First-principles data

HSE06 ΔSCF on r2SCAN+rVV10 geometries predicts that a surface O atom (bonded to H and Si; 0.8 Å below the adsorbate-free surface's top heavy atom) beside reacted hexafluoroacetylacetone (enol) (split into C5HF6O2 (on Si) and H (on O)) on dried amorphous SiO2, with strained, exposed Si and 1.4 free OH per nm² (coverage 0.69 per nm²) (remark: its lab check passed, but had no case like this; one small patch, and a learned potential made the glass; the surface is metastable, as it has a lower form; other products may be lower) has a core-level O 1s binding energy (from the vacuum level of the adsorbate-free surface, calibrated to one measured line) of 538.26 eV and a core-level O 1s binding-energy shift (relative to the substrate's own line) of 0.10 eV.